Calculated properties

Crystal	Symmetry	Method	Surface energy [J/m2]
Cd23PtSe24(100)	Cm	DFT-r2SCAN	0.37
In7Ga16SbN24(11-1)	Pm	DFT-r2SCAN	1.49